Computed values

boron monoarsenide (BAs) in No. 42 was studied in rev-vdW-DF2 (remark: doubtful), where its lattice constant b equals 7.653 Å.